Simulation summary

1. InGe3N5 [P2_1]: r2SCAN net magnetization 0.00 Bohr magnetons per atom
2. CdMgGe [F-43m]: r²SCAN+rVV10 net magnetization 0.00 Bohr magnetons per atom
3. VO [Pmmn]: r2SCAN net magnetization 0.00 Bohr magnetons per atom
4. Lu2MoO5 [Cmcm]: r2SCAN net magnetization 0.00 Bohr magnetons per atom
5. HfGa2O3 [I4/mmm]: r2SCAN net magnetization 0.00 Bohr magnetons per atom
6. GaTi4B6 [Cmmm]: r2SCAN net magnetization 0.00 Bohr magnetons per atom
7. OsBiO4 [P-1]: HSE06 net magnetization 0.00 Bohr magnetons per atom
8. Mn3Ir4Ge [R-3m]: r2SCAN net magnetization 0.00 Bohr magnetons per atom
9. Pd3Te4 [P-3m1]: r²SCAN+rVV10 net magnetization 0.00 Bohr magnetons per atom
10. YPO4 [Cmcm]: r2SCAN net magnetization 0.00 Bohr magnetons per atom
11. LuLa3O6 [R-3]: r2SCAN net magnetization 0.00 Bohr magnetons per atom
12. Cr2N [P-31m]: r2SCAN net magnetization 0.00 Bohr magnetons per atom
13. BaBiZnF7 [P21/c]: r2SCAN net magnetization 0.00 Bohr magnetons per atom
14. Ge3Sb2Se3 [Pm-3m]: r²SCAN+D4 net magnetization 0.00 Bohr magnetons per atom
15. Sn2PdNb2 [C2/m]: PBEsol net magnetization 0.00 Bohr magnetons per atom
16. zinc blende CdTe [F-43m]: HSE06+D3 net magnetization 0.00 Bohr magnetons per atom
17. Pt3NiCoMo2 [P6_3/mmc]: r2SCAN net magnetization 0.26 Bohr magnetons per atom
18. Y2Mn3P4 [Cmce]: r²SCAN+rVV10 net magnetization 0.41 Bohr magnetons per atom
19. NbInO3 [Cc]: r2SCAN net magnetization 0.00 Bohr magnetons per atom
20. MnPdPt [I4/mmm]: r2SCAN net magnetization 0.79 Bohr magnetons per atom
21. SrCaO2 [Fd-3m]: r2SCAN net magnetization 0.00 Bohr magnetons per atom
22. CrSiTeO7 [P2_1/c]: r²SCAN+rVV10 (remark: the magnetic order is undecided) net magnetization 0.20 Bohr magnetons per atom
23. CrCu3Te2S2 [Cmm2]: r2SCAN net magnetization 0.00 Bohr magnetons per atom
24. Si5O(PO4)6 [R-3]: r2SCAN net magnetization 0.00 Bohr magnetons per atom